Computed values

Compound, System, Functional, Remark, Result
gaseous SiCl4(py), py: pyridine, PBE0-D3(BJ), -, closest Si-Cl separation between the central atom and its ligands 2.021 Å; longest Si–Cl distance from central atom to ligand 2.033 Å; interatomic distance between the central silicon atom and the nitrogen atom of the ligand 3.351 Å; IAO atomic charge at the Si center 1.13 e; QTAIM atomic charge q(Si) at the central atom 2.96 e
near-interfacial nitrogen vacancy in the Al2O3/Al0.25Ga0.75N(0001) system, "d = 6.1 Å from interface 2 into Al0.25Ga0.75N, (000-1) N-face of Al0.25Ga0.75N abutting Al2O3, NN: 1 Al + 3 Ga", TASK, one site in one model; one charge is only metastable; the same calculation in HSE06 missed its lab check, "trap energy ET − EV for the +2/+1 transition, with respect to the Al0.25Ga0.75N valence band -0.08 eV"